DFT results

reaction Ru(chd)(CO)3* → Ru(chd)(CO)2* + CO* on Ru(10-15) precovered with 11.8 H per nm², 1.69 nm² cell, chd: 1,3-cyclohexadiene by RPBE//rev-vdW-DF2 (remark: no saddle, as the path falls straight to the products) => barrier along the proposed path, relative to the gas-phase reactant 0.66 eV
dissociation of adsorbed MoF5 into adsorbed MoF4 and F on Mo-covered, Si-terminated tetragonal MoSi2(112) (19.4 Mo nm⁻²), A = 1.24 nm² by rev-vdW-DF2 (remark: this method missed its lab check on clean surfaces' barriers; the surface itself rearranges; the barrier may be far too high, as the top wasn't joined to the reactant; no saddle, as the path falls straight to the products; further bonds break past the saddle) => barrier along the proposed path, relative to the gas-phase reactant -5.56 eV
reaction Al(CH3)2(Cp)* → Al(CH3)2* + (Cp)* on Al-terminated NiAl(100) by optB88-vdW//rev-vdW-DF2 (remark: the same calculation in rev-vdW-DF2 missed its lab check; no saddle was found on the path) => barrier along the proposed path, relative to the gas-phase reactant -2.60 eV
decomposition of chemisorbed or physisorbed IrH(PF3)4 to surface-bound Ir(PF3)4 and H on Al/Ir-terminated IrAl(110) by RPBE//rev-vdW-DF2 (remark: the barrier may be far too high, as the top wasn't joined to the reactant; no saddle, as the path falls straight to the products; further bonds break past the saddle) => barrier along the proposed path, relative to the gas-phase reactant 1.42 eV
the reaction RhCl(CO)2* → RhCl(CO)* + CO* on Si-terminated MnP-type RhSi(011) (axes b < a < c) precovered with 7.6 CH3 per nm², 1.58 nm² cell by r2SCAN+rVV10//rev-vdW-DF2 (remark: the same calculation in rev-vdW-DF2 missed its lab check on clean surfaces' barriers; the layer rearranges into a higher form than its reference, and a lower one may exist; the search may have missed a lower arrangement of the layer; the barrier may be far too high, as the top wasn't joined to the reactant; no saddle, as the path falls straight to the products) => barrier along the proposed path, relative to the gas-phase reactant -1.64 eV